At the PBE0-D3(BJ)//ωB97X-D3(BJ) level, gaseous ZrH2 (name: zirconium dihydride) shows an adiabatic electron affinity of 0.61 eV.

At the rev-vdW-DF2 level, an ordered monolayer of the carboxylic acid C11H5F17O2 (R-COOH → RCOO* + H*, R = 1H,1H,2H,2H-perfluorodecyl, H* on a surface anion) on uncoated wurtzite-phase ZnO (10-10) (coverage 2.98 molecules nm⁻², 1 per surface cell) (remark: this kind of calculation missed its lab check; such tilts were far too large) shows a tilt of the tails from the surface normal of 40 degrees.

According to ωB97M-V//r2SCAN+rVV10, the reaction SiMe3Cl → SiMe3* + Cl* (dissociative adsorption) on bare HfO₂(-111) in the monoclinic phase (periodic surface cell, 1.31 nm²) (remark: r2SCAN+rVV10 missed its lab check on barriers; a lower path may exist; the product has a lower form) has a reverse barrier of 1.86 eV.

At the RPBE on rescaled r2SCAN geometries level, Arᵢ in tantalum monocarbide (TaC) (space group Fm-3m) (alternative low-energy site, Ar kicks out a host C atom and occupies its site, coordinated by 6 Ta and 6 C, 0.40 Å from the nearest ideal C position, with host C displaced off-lattice) (remark: not checked against measurements; the small cell strains the interstitial, raising its energy) shows a relative energy (above r2SCAN's most stable site, which has Ar next to 6 C and 6 Ta, host C displaced off the lattice sites; without zero-point energy) of 0.03 eV.

At the DD-PBE0 on HSE06 geometries level, C on Si's site next to Te on Si's site in diamond cubic Si (space group Fd-3m) (charge +1, spin 1/2, about C3v symmetry, nucleus: Si with 4 Si at 2.36 Å, 9.24 Å from the atom with the most spin, mean of 3 alike) (remark: sensitive to the k-mesh) shows a net spin on the atom (in its Voronoi cell) of 0.003 electrons.

According to DFT (PBEsol), polar orthorhombic (Pca21) HfO₂ with Si on 6.25% of the cation sites and Ti on 6.25% of the cation sites (stress-free, single Hf₂₈Si₂Ti₂O₆₄ special quasirandom structure, collective polarization reversal through the Pbcm intermediate with oxygen crossing the cation planes) (remark: the same calculation in r2SCAN+rVV10 missed its lab check; the polar phase is strongly distorted; real films switch at far lower fields) has an intrinsic coercive field from the path's steepest slope (forward) of 24.1 MV/cm and an intrinsic coercive field from the path's steepest slope (backward) of 22.3 MV/cm.

At the r2SCAN with semicore states level, an O atom (bonded to 4 Zn at 1.90 to 2.10 Å) in In-Ga-Zn oxide (amorphous, 2:1:3 metal atomic ratio) (no defects, quench #4) (remark: such values missed their lab check; a learned potential made the glass) shows a quadrupole coupling C_Q of ¹⁷O of 4.20 MHz.

At the r2SCAN+rVV10 level, I_Se in Ge₄SeS₃ (space group P-1) (ordered phase of the alloy) shows a distance from the I atom to its nearest neighbour, Ge (charge +1) of 2.80 Å and a displacement of the I atom from the lattice site (charge +1) of 0.04 Å.

At the HSE06 on r2SCAN geometries level, an extra Mg atom in amorphous La2O3 (charge +2, Fermi level at mid-gap, mean over cells' lowest sites) (remark: not checked against measurements; a learned potential made the glass; the glass settled further in some cells; this method may prefer other sites) shows a solution energy (against a free Mg atom) of -5.38 eV.

According to r2SCAN+rVV10, a Cl atom (in BCl2; bonded to B, and to Cu of the surface) of the adsorbed product of the step BCl3 → BCl2* + Cl* on adsorbate-free Cu(111) (adsorbate coverage of 1.14 per nm²) (remark: the product may have lower forms) has a bond length Cl-B of 1.80 Å, a bond length Cl-Cu (to the surface) of 2.70 Å and a height above the adsorbate-free surface's top heavy atom of 2.8 Å.

According to rev-vdW-DF2 with HSE06 band edges, Zr_Al in Al₂SbAs (space group P-4m2) (chemically ordered alloy, elemental reservoirs (Δμi = 0 for all species)) (remark: not checked against measurements) has a formation energy with Fermi level in mid gap of 0.92 eV and a most stable charge with Fermi level in mid gap of 1 e.

According to ωB97M-V/SMD//B3LYP-D4, the intermediate in the aqueous cleavage of the Si-O bond of Si(CH2CH2CF3)(CH3)2-OSiH3 (a cluster model of a silylated oxide or low-k film) by acid hydrolysis with H3O⁺ (3 further explicit waters, etchant at 1 mol/L, associative path; at this point: adduct) has a Si-O Wiberg bond order (bond to the leaving group) of 0.34, an intrinsic atomic orbital charge on the central Si of 1.50 e and an intrinsic atomic orbital charge on the leaving O of -0.85 e.

According to optB88-vdW//rev-vdW-DF2, the reaction Rh(acac)(cod)* → Rh(cod)* + acac* on Rh(111) precovered with 2.5 CH3 per nm² (1.57 nm² cell, acac: acetylacetonate, cod: 1,5-cyclooctadiene) (remark: the same calculation in rev-vdW-DF2 missed its lab check on clean surfaces' barriers; the layer rearranges into a higher form than its reference, and a lower one may exist; the search may have missed a lower arrangement of the layer; DFT didn't follow the whole path) has an activation barrier from the adsorbed reactant of 0.54 eV.

At the r2SCAN + one-dimensional multiphonon theory with HSE06 coupling level, the (Be_Ga + Zn_Ga) complex in wurtzite gallium(III) nitride (M_tot = 1 μ_B at q = -1, M_tot = 0 μ_B at q = -2) (remark: the pair isn't bound at some charges; such values missed their lab check badly, and real capture can be far faster) shows a direct multiphonon capture cross-section at 300 K (electron capture at charge -1) of 1.6e-24 cm².

At the HSE06 at r2SCAN's lattice level, the (Si_Al + Va_La) complex in rhombohedral LAO (space group R-3c) (charge state -2, C1 symmetry) shows a mean distance from Si to 3 O neighbours (for the defect's Si) of 1.787 Å.

According to DFT (r2SCAN), K interstitial in a-TeO₂ (charge state 0, averaged over cells) (remark: not checked against measurements; a learned potential made the glass; charge or spin leaves the guest in some cells; a lower path may be missing) has a barrier to migrate 10 Å from its lowest site of 1.89 eV.

According to r2SCAN+rVV10, an individual W adatom on Pt(111) in the presence of 0.25 ML of coadsorbed S (remark: the program warned about an electronic state; the added element's arrangement is assumed) has a distance to the nearest S atom (at its lowest site) of 2.21 Å, a height above the clean surface's outermost atom (at its lowest site) of 0.21 Å, a Bader charge (at its lowest site) of 1.58 e and a magnitude of its Hirshfeld spin moment (at its lowest site) of 0.00 μB.

According to r2SCAN+rVV10, the reaction H2O → OH* + H* (dissociative adsorption) on monolayer h-BN (1.35 nm² cell) (remark: not checked against measurements) has an adsorption energy before reaction (negative if bound) of -0.15 eV and a reaction energy (from the separated reactants to the product) of 1.09 eV.

At the HSE06-D3(BJ)//r2SCAN+rVV10 level, the reaction Br* + H* → HBr(g) (recombinative desorption) at the two atoms of the upper terrace's last dimer (Si-Br and Ge-H) on otherwise clean Si(001)-2×1 with rebonded SB steps (4.73 nm² cell) (remark: r2SCAN+rVV10 missed its lab check on barriers; a structure isn't fully relaxed; no saddle was found; other bonds change too; the steps were kept buckled, though a level form with spins is lower in some methods) shows an activation barrier of 2.48 eV and an overall barrier (largest rise from any state to a later one, desorption included) of 2.48 eV.

At the TASK on r2SCAN geometries level, InGaZnO4 (R3m) with La on 6.25% of the Zn sites (7.7×10²⁰ cm⁻³) (crystal with Ga and Zn in separate layers, periodic array of neutral dopants, at the undoped r2SCAN lattice, no spin-orbit coupling) (remark: not checked against measurements) shows a Fermi level above the conduction band edge (undoped host with as many electrons in jellium) of 0.925 eV.

According to HSE06 ΔSCF on r2SCAN geometries, Mg on Zr's site next to Mg on Zr's site in monoclinic ZrO2 (space group P21/c) (charge -2, atom: Mg with 7 O at 2.03 to 2.34 Å, part of the defect) (remark: such values missed their lab check, which had only other elements; the frozen core may make Mg's shifts 10 to 20% too large) has a core-level Mg 2p binding-energy shift (relative to Mg on Zr's site at charge -2) of 0.22 eV.

At the r2SCAN+rVV10 level, a surface F atom (bonded to Si, and to Hf of the adsorbate; 0.1 Å above the adsorbate-free surface's top heavy atom) beside intact adsorbed Hf(MeCp)2Me(OMe) on non-crystalline SiO₂ carrying 4.1 fluorine atoms per nm² of surface (adsorbate coverage of 0.69 per nm²) (remark: one small patch, and a learned potential made the glass; the surface is metastable, as it has a lower form; partly dissociated, with a bond stretched by over 18%) shows a bond length F-Si of 1.77 Å and a bond length F-Hf (to the adsorbate) of 2.20 Å.

According to harmonic transition-state theory on optB88-vdW//rev-vdW-DF2, the dissociation of adsorbed Ir(CH₂CHCH₂)₃ into adsorbed Ir(CH₂CHCH₂)₂(CH₂CCH₂) and H on CH₂CHCH₂-precovered Ir(111) (1.9 CH₂CHCH₂ per nm²) (cell cross-section 1.61 nm^2) (remark: the same calculation in rev-vdW-DF2 missed its lab check on clean surfaces' barriers; any barrier to entering the layer is left out; may be too fast, as any rise to the separated fragments isn't counted) has a log10 of the reaction probability per collision from the gas (300 °C, if the layer doesn't block it) of -0.2.

According to DFT (r2SCAN), Zn-Zr codoped zincblende Al₀.₇₅Sc₀.₂₅N with 8.33% and 8.33% of the cations replaced, respectively (σ = 0, single SQS configuration, Al₂₈Sc₁₂Zr₄Zn₄N₄₈) (remark: not checked against measurements) has a lattice constant a of 4.565 Å.

At the r2SCAN with half a core hole level, an O atom (neighbours Ga at 1.86 Å (which has 4 O), Ga at 1.97 Å (5 O), In at 2.06 Å (5 O)) in In-Ga-Zn oxide (amorphous, 1:4:1 metal atomic ratio) (defect-free, melt-quenched sample 3, broadened by 1 eV, energy scale aligned to the experimental peak of ZnO) (remark: such values missed their lab check; a learned potential made the glass) shows an onset of the O K-edge absorption (where the cross-section reaches 0.25 Mb) of 532.19 eV, a centroid of the O K-edge absorption (over 528 to 548 eV) of 539.12 eV and a peak energy of the O K-edge absorption (the only peak) of 536.4 eV.

At the DFT (PBEsol) level, diffusion of the Si vacancy along the coincidence interface of tetragonal WSi2(110) with Si-terminated 3C-SiC(111) (4:9 heterointerface supercell, azimuthal angle 0.2°, misfit strain of -1.7% and -2.5% accommodated in SiC) (remark: the same calculation in r2SCAN missed its lab check; an idealized interface) shows a segregation energy from the same defect in bulk WSi2 (negative if bound) of 0.20 eV.

At the ωB97X-D3(BJ) level, the gas-phase ligand-exchange TS for TiBr₄ + GeH₄ → TiHBr₃ + GeH₃Br (reaction path with spin multiplicity 1) shows a Ti-Br distance (breaking bond) of 2.52 Å, a Ti-Br Mayer bond order (breaking bond) of 0.74, a Ge-H distance (breaking bond) of 1.79 Å, a Ge-H Mayer bond order (breaking bond) of 0.36, a Ti-H distance (forming bond) of 1.74 Å and a Ti-H Mayer bond order (forming bond) of 0.55.

At the harmonic transition-state theory on RPBE//rev-vdW-DF2 level, the surface reaction ScBr₃(ads) → ScBr₂(ads) + Br(ads) on Al/Sc-terminated Al₃Sc(111) initially covered with CH₃CH(CH₂)CH₃ at 3.4 per nm² (cell cross-section 1.16 nm^2) (remark: the layer rearranges into a higher form than its reference, and a lower one may exist; the barrier may be too high, as the path starts above the reactants' lowest state; the saddle has no imaginary mode on a rigid slab; may be too fast, as any rise to the separated fragments isn't counted; the reactant is unbound in this method, so this means little) shows a log10 of the forward rate constant in s⁻¹ (200 °C) of 5.9, a log10 of the forward rate constant in s⁻¹ (300 °C) of 7.0 and a log10 of the forward rate constant in s⁻¹ (400 °C) of 7.8.

According to PBEsol on r2SCAN+rVV10 geometries, (Gd, F) co-doped rutile TiO₂ with 1 Gd replacing Ti and 1 F replacing O in 16 formula units (most stable of the configurations tested, unstressed, monoclinic Cm, axes as in ideal rutile with a ≤ b) (remark: not checked against measurements; the rutile cell can't hold a distortion that may lower it) has a mean Born effective charge of Ti along a of 5.89 e, a mean Born effective charge of Ti along b of 5.94 e, a mean Born effective charge of Ti along c of 7.08 e, a mean Born effective charge of Gd along a of 3.86 e, a mean Born effective charge of Gd along b of 4.26 e and a mean Born effective charge of Gd along c of 5.20 e.

At the r2SCAN with semicore states level, an In atom (bonded to 5 O at 2.03 to 2.34 Å) in amorphous In2O3 (defect-free, quenched sample 5) (remark: such values missed their lab check, which had only other elements; a learned potential made the glass) shows a quadrupole coupling C_Q of ¹¹⁵In of -280 MHz.

According to rev-vdW-DF2, CH₃CHCH(a) → CH₂CHCH(a) + H(a) on the Si-terminated (110) face of Mo₅Si₃ (remark: a much lower path may exist) has a C-H distance in the transition state (breaking bond) of 1.47 Å, a magnitude of the transition state's imaginary frequency (rigid slab) of 572 cm-1, a net Bader charge on the adsorbate in the transition state of -1.55 e and a zero-point correction to the forward barrier of -0.13 eV.

At the harmonic transition-state theory on optB88-vdW//rev-vdW-DF2 level, the surface step Si₂H₆* + I* → SiH₃SiH₂* + HI* on the Si-terminated NbSi₂(10-12) surface carrying 5.2 preadsorbed I per nm² (cell cross-section 1.53 nm^2) (remark: the same calculation in rev-vdW-DF2 missed its lab check on clean surfaces' barriers; the layer rearranges into a higher form than its reference, and a lower one may exist; the barrier may be too high, as the path starts above the reactants' lowest state) shows a log10 of the backward rate constant in s⁻¹ (300 °C, per site at unit coverages) of -11.9.